Computed values

DFT (r2SCAN) gives Se on S's site next to interstitial H in 2H-MoS2 (space group P63/mmc) (2H polytype, at the measured lattice, charge +1, C3v symmetry, local vibrational mode: the highest of 2, mainly a stretch of S-H) a proportion of the vibrational mode's kinetic energy localised on the hydrogen of the defect of 0.97, a mode kinetic energy fraction on S at 1.36 Å from the defect's H of 0.03 and a tilt of the defect H atom's oscillation direction away from the c-axis of 0 °. DD-r2SCAN predicts that Zn on the Ga site next to a Ga vacancy in GaN (N↑ − N↓ equivalent to 3 μB at q = -1 and 2 μB at q = -2) (remark: the spin is unsure; the pair isn't bound at some charges; such values missed their lab check) has a vertical emission energy for radiative electron capture at charge state -1 of 1.12 eV, a vertical photoionization energy for electron emission from charge state -2 of 2.26 eV, an E$_{em}$^vert (h⁺ capture, initial q = -2) of 1.43 eV and a vertical absorption energy for exciting a valence band electron to the defect at charge -1 of 2.57 eV. r2SCAN+rVV10 gives the reaction O-H* + Ta(OEt)5 → O-Ta(OEt)4* + EtOH (first ligand exchange) on hydroxylated α-Al2O3(0001), with 15.3 bridging OH per nm² (1.37 nm² cell) (remark: crowded by its periodic images) a TS bond length of the new H-O bond of 1.67 Å, a TS bond length of the new Ta-O bond of 2.07 Å, a saddle-point distance R(O···H) of the bond broken in the reaction of 0.99 Å, a saddle-point distance R(Ta···O) of the bond broken in the reaction of 2.02 Å and a lower limit on ν$_i$ of the TS imaginary mode of 1084 cm^-1. HSE06-D3(BJ)//r2SCAN+rVV10 gives the reaction O-H* + In(NMe2)3 → O-In(NMe2)2* + HNMe2 (first ligand exchange) on hydroxyl-covered β-Ga$_2$O$_3$(010) surface bearing 5.8 terminal and 5.8 bridging OH groups nm⁻² (slab model with a 1.37 nm² lateral cell) (remark: not checked against measurements) an overall reaction energy, from separated reactants to separated products of -1.74 eV, an energy of reaction from isolated reactants to isolated products, at the best site identified of -2.70 eV, an energy of the adsorbed products relative to the separated reactants, before desorption of -1.83 eV and a product desorption energy of 0.08 eV. DFT (r2SCAN) gives an In atom (neighbours O at 2.09, 2.12, 2.15, 2.21 and 2.28 Å; nearest metal Zn at 3.25 Å; 2.61 Å from the defect) at interstitial H (charge +1; as a hydroxyl; nearest metals In at 2.6 Å, In at 2.6 Å, In at 2.6 Å, In at 2.7 Å and Zn at 2.8 Å) in amorphous In-Zn-O with In:Zn = 2:1 (remark: such values missed their lab check, which had only other elements; a learned potential made the glass; includes a lasting rearrangement of the glass) a QCC C_Q for In-115 of 143 MHz and an electric-field-gradient (EFG) asymmetry η of 0.48. hybrid DFT (HSE06) predicts that F on the O site next to La on the Hf site in HfZrO$_4$ (space group Pc, monoclinic) (polar orthorhombic phase, Hf and Zr in alternate (001) planes, charge -1, spin 1/2, on the O site with 1 Hf and 2 Zr at a mean 2.11 Å, about C1 symmetry, nucleus: O with 2 Zr at 2.14 to 2.15 Å and 2 Hf at 2.14 to 2.19 Å, 2.15 Å from the atom with the most spin) has an isotropic hyperfine interaction with the oxygen-17 nucleus of -3.30 MHz, an axial component of the ¹⁷O hyperfine tensor, (A∥ − A$_{iso}$)/2 of -7.10 MHz, a ¹⁷O quadrupolar coupling constant C$_Q$ of -0.77 MHz, an EFG asymmetry (V$_{xx}$ − V$_{yy}$)/V$_{zz}$ of 0.70, a ∫(ρ↑ − ρ↓) dV over the atom's Voronoi cell of 0.087 electrons and an integrated p spin density inside the atomic PAW sphere of 0.021 electrons. RPBE//r2SCAN+rVV10 gives the reaction Hf* + 4 F* + 3 H2(g) → HfH3F(g) + 3 HF(g) at the added Hf atom (originally bonded to 6 F) on HfF$_4$(100) plus one HfF$_4$ unit (periodic surface cell, 1.52 nm² in area) (remark: r2SCAN+rVV10 missed its lab check on which materials etch) an overall reaction energy per removed atom of 6.36 eV. PBE0-D3(BJ)//ωB97X-D3(BJ) predicts that the gas-phase protolysis WH(CH3O)Cp2 + CH3OH → W(CH3O)2Cp2 + H2 (remark: the same calculation in ωB97M-V missed its lab check on activation energies) has an enthalpy of the singlet transition state relative to the separated reactants at 298 K of 201.5 kJ mol⁻¹.